Mg2HgO3 [P2/m] | MACE-MPA-0 (machine-learned potential) | shear modulus (Hill average) 39.71 GPa | Young's modulus (Hill average) 107.9 GPa | Poisson's ratio (Hill average) 0.358 | longitudinal speed of sound in a polycrystal 5.041 km/s | transverse speed of sound in a polycrystal 2.371 km/s | elastic Debye temperature 350.5 K
cubic FeRhPdGa [F-43m, no. 216] | DFT-LDA | density of states within about 0.2 eV of the Fermi level 1.084 states/eV per atom | mean Fermi velocity 2.170 10⁵ m/s | spin polarisation near the Fermi level -72.76 % | largest spin moment on one atom 2.925 μB